Calculated properties

r²SCAN+rVV10 with HSE06 band edges predicts that the Te_{Ga} defect in GaSc₃Te₆ (space group Cmc2₁, No. 36) (remark: further charges may be stable) has a transition level above valence band (+1/-1) of 0.09 eV and a transition level below conduction band (+1/-1) of 0.97 eV. r²SCAN with HSE06 band edges gives GeSe₂O₆ (space group P2₁/c, No. 14) a p type limit above valence band of 1.11 eV and a n type limit below conduction band of 1.26 eV. r²SCAN+rVV10 gives WS2 (space group P-6m2) an exfoliation energy of 20.0 meV/Å², an exfoliation energy of 58 meV/atom, an exfoliation energy from a better stacking of 22.7 meV/Å² and a layer ionisation energy of 5.96 eV. r²SCAN with HSE06 band edges gives the F_{O} defect in alpha-bismuth oxide (4e (0.28, 0.2, 0.21), under optimal growth conditions for forming this defect) a formation energy with Fermi level at valence band top (charge +1) of -1.69 eV, a formation energy with Fermi level at valence band top (charge 0) of 1.39 eV and a formation energy with Fermi level at valence band top (charge -1) of 3.90 eV. r²SCAN+rVV10 with HSE06 band edges predicts that Co on Y's site in CsYCdSe3 (space group Cmcm) has a unpaired electrons (charge +2) of 4, a unpaired electrons (charge 0) of 2, a unpaired electrons (charge -1) of 3 and a unpaired electrons (charge -2) of 2. DFT-HSE06 gives Ca_{Ga}-C_{N} in wurtzite gallium nitride (space group P6₃mc, No. 186) a net spin moment (charge +2) of 0 μB, a net spin moment (charge -1) of 1 μB and a net spin moment (charge -2) of 0 μB. DFT-r2SCAN gives the (100) surface of Rb7Au5O2 (space group Immm) (ending in Rb7Au5O2 over Rb7Au5O2) a surface energy of 0.19 J/m2. r²SCAN with HSE06 band edges gives the Fe_{Zn} defect in Zn₂Ge₂AsP₃ (space group C2, No. 5) a transition level above valence band (+1/0) of 0.16 eV, a transition level below conduction band (+1/0) of 1.64 eV, a transition level above valence band (0/-1) of 0.94 eV and a transition level below conduction band (0/-1) of 0.86 eV.